Simulation summary

According to PBEsol, WAl$_{4}$Si$_{2}$ (Cmcm, #63) has a net spin moment of 0.00 Bohr magnetons per atom.

According to r²SCAN+rVV10, Ba$_{3}$Ge$_{2}$Bi$_{3}$(OH)$_{3}$ (C2/m, #12) has a density of 6.16 g/cc, a formation energy ΔE$_{cp}$ relative to the most competing phases of 173 meV/atom and a cohesive energy (E$_{coh}$) of 3.87 eV atom⁻¹.

According to r2SCAN, Hf$_{10}$Ta$_{6}$C$_{15}$ (Im-3m, #229) has a volume per atom of 12.3 Å3/atom.

At the HSE06 level, V$_{2}$Mo$_{3}$O$_{14}$ (P2$_{1}$/m, #11) shows a calculated energy band gap of 2.30 eV.

At the r2SCAN level, the (100) surface of LiFeO2 (Pnma) shows a surface energy per unit area of 1.26 J/m2.

According to r2SCAN, Pr$_{3}$Al$_{3}$V$_{2}$O$_{12}$ (Ia-3d, #230) (remark: 4f moments left out; the magnetic order is undecided) has a max. atomic moment of 1.56 Bohr magnetons.

At the r2SCAN level, Mg4Al15Si13N35 (P3m1) shows a shear elastic modulus of 118 GPa and a Young's modulus E of 291 GPa.

At the r2SCAN level, CaZr$_{8}$Mo$_{4}$Sn$_{3}$B$_{20}$ (P-31m, #162) shows a formation energy from the elements of -0.77 eV atom⁻¹.

At the PBEsol level, Ta$_{3}$Re$_{4}$Al (I4/mmm, #139) shows an incompressibility of 281 GPa.

At the r²SCAN+rVV10 level, the (010) surface plane of LiRh$_{5}$In$_{6}$ (Pmmn, #59) shows an electron work function of 4.55 eV.

At the r2SCAN level, Mg$_{2}$InSb$_{2}$ (P-3m1, #164) shows a volume per atom of 28.0 Å3/atom.

At the r2SCAN level, Er$_{2}$OsPd (Fm-3m, #225) shows a volume per atom of 19.5 Å3/atom.

According to r2SCAN, Sr$_{2}$RhSn (Amm2, #38) has a volume per atom of 31.1 Å3/atom.

According to r2SCAN, the (010) surface plane of ThRu$_{2}$Be$_{2}$ (Fddd, #70) has an electron work function of 4.25 eV.

According to r2SCAN, a neutral N vacancy in CrZr$_{3}$N$_{6}$ (Cmc2$_{1}$, #36) (N-rich chemical potentials) has a defect formation energy of 1.52 eV.

At the r2SCAN level, the (0001) surface plane of CuSc$_{2}$Hf$_{2}$N$_{5}$ (R-3m, #166) (remark: may be polar) shows a surface energy per unit area of 2.36 J/m2.